Simulation summary

r2SCAN+SOC predicts that the (100) surface of Ti2Bi (space group I4/mmm) (6.1 Å film) has a work function of 4.0 eV.
TM gives a neutral vacant Te site (next to 2 Hf and 1 Ti) in a sheet of ordered Hf₀.₅Zr₀.₂₅Ti₀.₂₅Te₂ (supercell size: 36 atoms) a work function of 4.7 eV.
LDA gives the (110) surface of Y2ZnIn (space group P4/mmm) (5.1 Å film) a work function of 3.7 eV.
GGA-PBEsol gives VMg₄O₅ (001) (space group #87) (4.2 Å thick film) (remark: not the ground state) a work function of 2.0 eV.
BEEF-vdW predicts that Se substituting for S (next to 2 Mn and 1 Ta) in a sheet of TaMn2S6 (1 in 18) (remark: doubtful: the result may have an error that comes from the set-up or the analysis) has a work function of 5.7 eV.
GGA-PBEsol gives GaCoZr₂ (010) (space group #11) (11.3 Å thick film) a work function of 3.9 eV.
GGA-PBEsol gives TaTi₂Ge₆ (001) (space group #21) (20.2 Å thick film) a work function of 4.1 eV.
HSE12 gives a (001) film of CaPtH4 (about 10 Å thick (on the ordered crystal's own axes), with Cl for the outermost H) (remark: doubtful: this k-mesh is coarse for a metal) a work function of 4.4 eV.